Calculated properties

compound, case, functional, remark, result
bare W(110) slab, "O atom (in ClMoO2; bonded to Mo, and to W of the surface; one of 2 alike) of reacted MoO2Cl2 (split into ClMoO2 (on W) and Cl (on W)), adsorbed at an areal density of 0.88/nm²", PBEsol ΔSCF on r2SCAN+rVV10 geometries, not checked against measurements; other products may be lower, ΔEB(O 1s) relative to Mo-bonded O in MoO2Cl2 gas with the surface's pre-adsorption work function added -3.32 eV
isolated neutral F–Na diatomic system, "lowest state found, E(AB) − E(A) − E(B)", scalar-relativistic r2SCAN, not checked against measurements, pair interaction energy at an interatomic distance of 1.4 Å -0.574 eV; pair interaction energy at an interatomic distance of 1.5 Å -2.571 eV
"indium gallium oxide (amorphous, 3 In per 1 Ga)", "Ga atom (bonded to 4 O at 1.83 to 1.86 Å), defect-free quenched configuration #3", r²SCAN, such values missed their lab check; a learned potential made the glass, ⁷¹Ga quadrupolar coupling constant C_Q -13.7 MHz; electric field gradient asymmetry parameter 0.44
non-polar orthorhombic (Pbcn) HfO2, "clamped to the polar phase's (101) plane at +1% biaxial strain, in its own lowest orientation", r2SCAN+rVV10, not checked against measurements, calculated band gap Eg 5.26 eV
gas-phase dissociative electron attachment e⁻ + InMe2(iBu) → InMe2 + iBu⁻, -, PBE0-D3(BJ)//ωB97X-D3(BJ), not checked against measurements, thermochemical reaction threshold ΔE(0 K) 2.52 eV
bare TiN(100) slab, "reaction [C4H7O]* + Ru(dmbd)(CO)3 → [C4H7O]Ru(dmbd)(CO)2* + CO (Ru(dmbd)(CO)3 = tricarbonyl(2,3-dimethylbutadiene)ruthenium) at a full inhibitor layer of butanal (bound by butanal → C4H7O* + ½ H2; 5.6 per nm²), supercell area of 1.78 nm²", r2SCAN+rVV10, a spectator ligand has slipped on or left its metal, Bader net atomic charge of the reacting O at the saddle point -1.24 e; Bader net atomic charge of the reacting Ru at the saddle point 0.99 e; Bader net atomic charge of the reacting C at the saddle point 1.17 e
F on O's site in amorphous In2O3, "at an O site originally bonded to In at 2.10 Å, In at 2.18 Å, In at 2.21 Å, In at 2.22 Å, Fermi level at the conduction band minimum, against ½F2 and ½O2", r²SCAN, a learned potential made the glass; not checked against measurements; one site in one model, defect formation energy E^f[X^q] for q = +1 -1.58 eV
"Gd,Si-codoped t-ZrO2 (P42/nmc) with 6.25% Gd and 3.12% Si on the cation sublattice and 1.56% of O sites vacant for charge compensation", "0 GPa, Zr29Gd2SiO63 quasirandom supercell, single configuration", r2SCAN+rVV10, this method missed its lab check, "orientationally averaged static dielectric constant, clamped cell 34.0; smallest principal static relative permittivity, strain-clamped 21.8; intermediate principal clamped static permittivity ε^S 39.4; largest principal static dielectric constant at fixed strain 40.9"